Calculated properties

clean monoclinic HfO<sub>2</sub>(001) surface, surface Hf atom (bonded to 4 O, and to O of the adsorbate; 0.8 Å below the adsorbate-free surface's top heavy atom) beside intact adsorbed HCOOH, surface coverage 0.95 nm⁻²; r²SCAN ΔSCF on r²SCAN+rVV10 geometries (remark: its lab check passed, but had no case like this; the surface is metastable, as it has a lower form; its calibration, in a metal, may not carry over; at best metastable, as a reacted form is lower; a bond of the surface opens; less sure for a transition metal in a compound); core-level Hf 4f7/2 binding energy (from the vacuum level of the adsorbate-free surface, calibrated to one measured line): 21.96 eV